Calculated properties

formula; system; theory; remark; result
the gas-phase reaction Si(OCH3)3(CH2CH2CH3) + cyclo[CH2SiH2CH2SiH2] → Si(OCH3)2(CH2CH2CH3)(CH2SiH2CH2SiH2OCH3); "second reactant: a molecular model of a carbosilane ring of two Si; surface modeled: a low-k organosilicate"; ωB97M-V//ωB97X-D3(BJ); not checked against measurements; enthalpy of activation at 298 K (singlet pathway, from separated reactants) 140.8 kJ/mol
the gas-phase abstraction Ru(C6H6)(chd) + H → Ru(cyclo[CH2CHCHCHCHCH])(C6H6) + H2; chd: 1,3-cyclohexadiene; ωB97M-V//ωB97X-D3(BJ); this method missed its lab check on activation energies; activation enthalpy ΔH‡ at 298 K for the doublet pathway from isolated reactants 12.5 kJ/mol
the gas-phase reaction Mn(MeCp)(CO)3 + NH3 → Mn(NH2)(CO)3 + MeCpH; -; PBE0-D3(BJ); "not checked against measurements; the saddle lies below the separated products; the barrier from the reactants' complex may be much higher"; "HTS − ΣH(separated reactants) at 298 K, one step 216.1 kJ/mol; S(TS) − ΣS(separated reactants) at 298 K and 1 bar, one step -143 J/(mol K)"
gas-phase reaction Si(OMe)3(O2CH) → SiH(OMe)3 + CO2; -; ωB97M(2)//PBE0-D3(BJ); not checked against measurements; single-step barrier height in enthalpy at 298 K 229.2 kJ/mol
gas-phase reaction Bi(OtBu)3 + H2O → Bi(OH)(OtBu)2 + tBuOH; -; ωB97M-V//PBE0-D3(BJ); "not checked against measurements; the barrier from the reactants' complex may be much higher"; "HTS − ΣH(separated reactants) at 298 K, one step 19.3 kJ/mol; ΔG^‡ at 298 K, 1 bar for one step, referenced to isolated reactants 70 kJ/mol; ΔG^‡ at 500 K, 1 bar for one step, referenced to isolated reactants 104 kJ/mol; ΔG^‡ at 700 K, 1 bar for one step, referenced to isolated reactants 138 kJ/mol"
gas-phase reaction SiH3(NiPr2) + H2O → SiH2(NiPr2)(OH) + H2; -; ωB97M-V//PBE0-D3(BJ); "not checked against measurements; the barrier from the reactants' complex may be much higher"; "HTS − ΣH(separated reactants) at 298 K, one step 131.6 kJ/mol; ΔG^‡ at 298 K, 1 bar for one step, referenced to isolated reactants 180 kJ/mol; ΔG^‡ at 500 K, 1 bar for one step, referenced to isolated reactants 214 kJ/mol; ΔG^‡ at 700 K, 1 bar for one step, referenced to isolated reactants 248 kJ/mol"
gas-phase reaction Hf(CH3)2Cp2 + Si(OH)(CH3)(OSiH3)2 → Hf(OSi(CH3)(OSiH3)2)(CH3)Cp2 + CH4; "second reactant: a molecular model of a silanol beside a methyl; surface modeled: a low-k organosilicate"; PW6B95-D3(BJ)//ωB97X-D3(BJ); not checked against measurements; enthalpy of activation at 298 K (singlet pathway, from separated reactants) -8.0 kJ/mol
gas-phase reaction TaEtCl4 → TaHCl4 + C2H4; -; CCSD(T)//PBE0-D3(BJ); "not checked against measurements; the saddle lies below the separated products"; single-step barrier height in enthalpy at 298 K 102.6 kJ/mol
the gas-phase reaction HCl + Si(OSiH3)3 → H + SiCl(OSiH3)3; "second reactant: a molecular model of an E′ centre, which is a threefold Si with an unpaired electron; surface modeled: silica"; ωB97M-V//ωB97X-D3(BJ); not checked against measurements; activation enthalpy ΔH‡ at 298 K for the doublet pathway from isolated reactants 34.1 kJ/mol
gas-phase reaction Si(OMe)3(OEt) → Si(OH)(OMe)3 + C2H4; -; ωB97M-V//PBE0-D3(BJ); not checked against measurements; "single-step barrier height in enthalpy at 298 K 259.9 kJ/mol; single-step barrier height in Gibbs free energy at 298 K and 1 bar 260 kJ/mol; single-step barrier height in Gibbs free energy at 500 K and 1 bar 259 kJ/mol; single-step barrier height in Gibbs free energy at 700 K and 1 bar 258 kJ/mol"
gas-phase reaction In(nPr)3 → InH(nPr)2 + propene; -; CCSD(T)//PBE0-D3(BJ); not checked against measurements; single-step barrier height in enthalpy at 298 K 141.8 kJ/mol
gas-phase reaction TiCp2Cl2 + H2O → TiCpCl2(OH) + CpH; -; ωB97M-V//PBE0-D3(BJ); "not checked against measurements; the barrier from the reactants' complex may be much higher"; "HTS − ΣH(separated reactants) at 298 K, one step 99.7 kJ/mol; ΔG^‡ at 298 K, 1 bar for one step, referenced to isolated reactants 142 kJ/mol; ΔG^‡ at 500 K, 1 bar for one step, referenced to isolated reactants 171 kJ/mol; ΔG^‡ at 700 K, 1 bar for one step, referenced to isolated reactants 200 kJ/mol"
gas-phase reaction W(NtBu)2(OiPr)2 → W(NtBu)2(OH)(OiPr) + propene; -; ωB97M-V//PBE0-D3(BJ); not checked against measurements; "single-step barrier height in enthalpy at 298 K 245.0 kJ/mol; single-step barrier height in Gibbs free energy at 298 K and 1 bar 242 kJ/mol; single-step barrier height in Gibbs free energy at 500 K and 1 bar 240 kJ/mol; single-step barrier height in Gibbs free energy at 700 K and 1 bar 238 kJ/mol"
gas-phase ligand-exchange reaction Al(CH3)2Cl + SiH2Cl2 → AlH(CH3)Cl + SiHCl2CH3; -; r²SCAN-D4//ωB97X-D3(BJ); not checked against measurements; enthalpy of activation at 298 K (singlet pathway, from separated reactants) 64.6 kJ/mol
gas-phase reaction Bi(NMe2)3 + HF → BiF(NMe2)2 + HNMe2; -; ωB97M-V//PBE0-D3(BJ); "not checked against measurements; the reactants first form a complex; the barrier from the reactants' complex may be much higher"; "HTS − ΣH(separated reactants) at 298 K, one step -62.8 kJ/mol; ΔG^‡ at 298 K, 1 bar for one step, referenced to isolated reactants -20 kJ/mol; ΔG^‡ at 500 K, 1 bar for one step, referenced to isolated reactants 10 kJ/mol; ΔG^‡ at 700 K, 1 bar for one step, referenced to isolated reactants 40 kJ/mol"
CuCl + CH3CH2I → Cu(C2H5)ClI (gas phase, oxidative addition); -; CCSD(T)//ωB97X-D3(BJ); "the same calculation in ωB97M-V missed its lab check on activation energies; a lower saddle may exist; backside and radical paths weren't searched; its basis overbinds saddles with such heavy atoms, so the barrier is probably too low"; H(TS) − H(separated reactants) at 298 K on the triplet (S = 1) surface 198.4 kJ/mol